Simulation summary

crystal, space group, case, theory, remark, result
"La,Ge-codoped t-HfO2 (P42/nmc) with 12.5% La and 6.25% Ge on the cation sublattice and 3.12% of O sites vacant for charge compensation", -, "σ = 0, single SQS configuration, Hf26La4Ge2O62", r2SCAN+rVV10, "the tetragonal cell is distorted, and is tetragonal only on average", "average dynamical charge of La, Born (transverse) 4.23 e; average dynamical charge of Hf, Born (transverse) 5.18 e; average dynamical charge of Ge, Born (transverse) 3.89 e; average dynamical charge of O, Born (transverse) -2.57 e"
Ti5Si3(0001) slab with one P atom substituted at the Ti site 3.8 Å below its Si/Ti-terminated surface, -, -, rev-vdW-DF2, this method missed its lab check on pure metals, substitution energy E_sub with PH3 gas minus 3/2 H2 as the P reservoir and solid Ti as the Ti reservoir 1.57 eV
PtAl, P213, interstitial Al, DFT (r2SCAN), not checked against measurements; its lowest form is Al on Pt's site plus Pt interstitial, "E_f,eff (300 °C, stoichiometric composition) 4.68 eV; E_bind (Al on Pt's site and Pt interstitial, > 0 is attractive) 1.89 eV"
"4H-SiC(0001), with one OH on each top Si atom", -, "band of the umbrella of CH3 bonded to Si (3 modes per cell) at the reacting site after the step O-H* + SiMe3(NMe2) → O-SiMe3* + HNMe2, 1.0 nm² cell", r2SCAN+rVV10, not checked against measurements; an idealized termination; the product may have lower forms, out-of-plane IR intensity per cell 32 km/mol
C adatom on the Rh(111) surface with an initial I areal density of 6.0 nm⁻², -, slab area 1.01 × 10⁻¹⁴ cm² per cell, optB88-vdW//rev-vdW-DF2, the same calculation in rev-vdW-DF2 missed its lab check on clean surfaces, "formation energy referenced to gas-phase CH4 and H2 2.16 eV; change in adsorbate binding energy from the clean surface (positive = weakened, negative = strengthened) 0.69 eV"
amorphous form of InGaZnO4, -, "O atom (bonded to 2 In, 1 Ga and 1 Zn; 3.66 Å from the defect) at interstitial H (charge -1; as H on metal; nearest metals Zn at 1.6 Å, In at 1.9 Å, Zn at 2.6 Å, Ga at 3.0 Å and In at 3.3 Å)", DFT (r2SCAN), "such values missed their lab check; a learned potential made the glass; usually not the lowest form at this charge; the sign means little, as η is near 1", nuclear quadrupole coupling constant C_Q of ¹⁷O 2.51 MHz; EFG asymmetry parameter η 0.95
cubic ruthenium aluminide, "Pm-3m, no. 221", "suspended (100)-oriented film, 0.45 nm in thickness,, conduction along [010] at 300 K, 3 layers of atoms, each face ending in aluminum", PBEsol + non-self-consistent spin-orbit coupling on rescaled r2SCAN geometries, "not checked against measurements; run without spin, though it may be magnetic", width-normalized ballistic conductance 4.19 G₀/nm; ballistic conductance per unit cross-sectional area 0.726 ×10¹⁵ S/m²; per-area ballistic conductance ratio (G/A)/(G/A)_bulk 0.574; conductivity relative to bulk at the same constant relaxation time 0.350
amorphous indium gallium zinc oxide with an atomic ratio of In:Ga:Zn = 3:1:1, -, "98 O atoms, quenched, defect-free, sample ID 3", DFT (r2SCAN), not checked against measurements; a learned potential made the glass, "site-averaged O 1s binding energy shift ΔE_B neglecting final-state effects for the 14 atoms with a first coordination shell of 4 In, relative to the overall O average -0.05 eV; average initial-state O 1s binding energy shift of the 5 atoms bonded to 1 In and 2 Ga, relative to the average over all O atoms 0.08 eV; mean deviation of the initial-state 1s binding energy from the all-oxygen average for the 6 oxygen atoms bonded to 1 In, 1 Ga and 1 Zn -0.09 eV; average initial-state O 1s binding energy shift of the 3 atoms bonded to 1 In and 2 Zn, relative to the average over all O atoms -0.30 eV"